Relaxed structures from a DFT study of Co at the coincidence interface of Cu(111) with Ti(0001)

They can include metastable forms and reference structures, such as a clean host or a free molecule. Learned potentials proposed many of the starting structures, and made any amorphous part.

A slab (CoCu84Ti36, net moment 8.2 μB), relaxed in r2SCAN with the first 21 atoms held:
121
Lattice="7.5846 4.379 0 -7.5846 4.379 0 0 0 34.55" pbc="T T F"
Ti -0.796 1.485 13.37
Ti -3.325 2.944 13.371
Ti 1.732 2.944 13.371
Ti -5.853 4.404 13.387
Ti -0.796 4.404 13.387
Ti 4.26 4.404 13.387
Ti -3.324 5.863 13.37
Ti 1.732 5.863 13.37
Ti -0.796 7.323 13.371
Cu -2.06 2.221 15.617
Cu 0.474 2.211 15.617
Cu 2.997 2.221 15.617
Cu -3.33 4.401 15.617
Cu 1.726 4.401 15.617
Cu 6.783 4.401 15.617
Cu -2.054 6.59 15.617
Cu 0.468 6.6 15.617
Cu 3.002 6.59 15.617
Cu -5.853 4.404 15.825
Cu -0.796 4.404 15.825
Cu 4.26 4.404 15.825
Ti -5.255 5.431 5.271
Ti -2.403 1.615 6.477
Ti 5.135 2.987 6.458
Ti 2.6 4.456 6.462
Ti -0.016 5.752 6.455
Ti 2.527 7.276 6.505
Ti 0.032 8.716 6.508
Ti 0.26 2.701 6.605
Ti -2.794 4.464 6.609
Co 3.021 2.257 6.982
Ti -5.727 4.616 8.488
Ti -0.841 4.321 8.645
Ti 4.273 4.418 8.647
Ti 1.657 5.885 8.702
Ti -0.743 7.266 8.701
Ti -0.802 1.419 8.756
Ti -3.379 2.902 8.755
Ti 1.73 3.007 8.892
Ti -3.267 5.895 8.893
Ti -5.053 2.983 11.126
Ti 5.11 3.006 11.149
Ti -7.48 4.382 11.126
Ti 2.627 4.438 11.149
Ti -5.033 5.823 11.115
Ti 0.01 5.799 11.132
Ti -2.493 1.463 11.155
Ti 0.015 2.962 11.161
Ti -2.448 4.381 11.161
Cu -0.792 1.486 17.744
Cu -3.321 5.865 17.743
Cu 1.736 5.865 17.743
Cu 1.736 1.506 17.785
Cu -4.569 3.666 17.784
Cu -2.073 3.666 17.786
Cu 0.488 3.666 17.784
Cu 2.983 3.667 17.786
Cu 5.544 3.666 17.784
Cu -0.793 5.884 17.785
Cu 4.264 5.885 17.784
Cu 0.455 8.045 17.786
Cu 0.47 0.758 19.836
Cu -0.792 2.943 19.836
Cu 4.264 2.943 19.835
Cu -4.583 5.137 19.836
Cu -2.058 5.137 19.836
Cu 0.474 5.137 19.835
Cu 2.998 5.137 19.836
Cu 5.53 5.137 19.835
Cu 1.736 7.322 19.836
Cu -3.321 2.947 19.853
Cu 1.736 2.947 19.854
Cu -0.793 7.326 19.853
Cu -2.056 2.215 21.907
Cu 0.47 2.216 21.906
Cu 3 2.216 21.907
Cu -5.849 4.406 21.902
Cu -3.321 4.407 21.907
Cu -0.793 4.406 21.902
Cu 1.735 4.407 21.907
Cu 4.263 4.406 21.902
Cu 6.791 4.407 21.907
Cu -2.058 6.595 21.906
Cu 0.472 6.595 21.907
Cu 2.998 6.595 21.906
Cu -0.79 1.488 23.973
Cu 1.738 1.488 23.971
Cu -4.583 3.678 23.971
Cu -2.054 3.678 23.971
Cu 0.474 3.678 23.971
Cu 3.002 3.678 23.971
Cu 5.53 3.678 23.971
Cu -3.318 5.867 23.973
Cu -0.79 5.867 23.971
Cu 1.738 5.867 23.973
Cu 4.266 5.867 23.971
Cu 0.474 8.057 23.971
Cu 0.477 0.76 26.031
Cu -3.315 2.949 26.03
Cu -0.787 2.95 26.03
Cu 1.741 2.95 26.03
Cu 4.269 2.95 26.03
Cu -4.58 5.139 26.03
Cu -2.051 5.139 26.03
Cu 0.477 5.139 26.03
Cu 3.005 5.139 26.031
Cu 5.533 5.139 26.03
Cu -0.787 7.328 26.03
Cu 1.741 7.329 26.03
Cu -2.052 2.22 28.072
Cu 0.477 2.219 28.073
Cu 3.005 2.22 28.072
Cu -5.844 4.409 28.072
Cu -3.316 4.409 28.072
Cu -0.787 4.409 28.072
Cu 1.741 4.409 28.073
Cu 4.269 4.409 28.072
Cu 6.797 4.409 28.073
Cu -2.052 6.598 28.073
Cu 0.477 6.598 28.072
Cu 3.005 6.598 28.073
